Computed values

Mo(NH2)(CO)4 adsorbed on Mo/N-terminated β-Mo2N(001) was studied in rev-vdW-DF2 (remark: a ligand is bound by another atom than usual), where its Mo–O bond length in the adsorbate equals 2.26 Å.